DFT results

At the PBEsol + Kubo-Greenwood level, non-crystalline Os2Al3 (melt-quench model, fixed atomic positions) (remark: the same calculation in r2SCAN missed its lab check on glasses; the true value may be far higher, owing to localization; a learned potential made the glass) shows a residual resistivity ρ0 of 294 μΩ cm.

According to r²SCAN + Kubo-Greenwood on PBEsol geometries, H atoms randomly occupying interstitial sites in hexagonal Ti (space group P63/mmc) (defect-to-lattice-site ratio 6.2:100, frozen ions, orientationally averaged) (remark: not checked against measurements; the extrapolation to zero broadening is over 20% unsure; may be somewhat high, as the method gives the perfect crystal a resistivity too) has a residual resistivity ρ0 of 26.2 μΩ cm and a ρ_res/c (c = defect concentration) of 4.2 μΩ cm per % of sites.